DFT results

LaScO3 in R-3, no. 148 by DFT-LDA => formation enthalpy -3.8 eV atom⁻¹
CuPSe in Pnma by DFT (PBEsol) => formation enthalpy -0.1 eV atom⁻¹
Sr2Ag2NiO2Se2 in I4/mmm, no. 139 by r2SCAN meta-GGA => formation enthalpy -1.5 eV atom⁻¹
Sr2RuH6 in Fm-3m, no. 225 by SevenNet-l3i5 (machine-learned potential) => formation enthalpy -0.6 eV atom⁻¹